First-principles data

Ca5VP4 [Pmc21] by DFT (r2SCAN) → volume 23.0 Å³ per atom
Cd2AsSe4F [P-3m1] by r²SCAN+rVV10 → volume 22.6 Å³ per atom
Ti3CrC [P21/m] by DFT (r2SCAN) → volume 14.0 Å³ per atom
NbS4V [Pmma] by r²SCAN+rVV10 → volume 18.8 Å³ per atom
Be2S3Zn [P61] by r²SCAN+rVV10 → volume 15.9 Å³ per atom
In5Mn3O12 [P-6m2] by DFT (r2SCAN) → volume 12.0 Å³ per atom
GaAsSe [Pnma] by DFT (r2SCAN) → volume 26.0 Å³ per atom
Bi2ZnO6 [P42/mnm] by DFT (r2SCAN) → volume 12.8 Å³ per atom
Al7Cu6NiTe14 [P-4m2] by DFT (r2SCAN) → volume 27.2 Å³ per atom
CoS4ScV [P4122] by r²SCAN+rVV10 → volume 18.6 Å³ per atom
In2SiS5 [P21] by r²SCAN+rVV10 → volume 23.9 Å³ per atom
HfInS5Sb [Pnma] by r²SCAN+rVV10 → volume 24.5 Å³ per atom
AlHfMn3Ti [R3m] by DFT (r2SCAN) → volume 15.5 Å³ per atom
Ti4MnIn2Ga [Pmmm] by DFT (r2SCAN) → volume 17.5 Å³ per atom
YInW2N6 [Pmc21] by DFT (r2SCAN) → volume 12.3 Å³ per atom
B4Ru3 [P63/mmc] by DFT (r2SCAN) → volume 9.6 Å³ per atom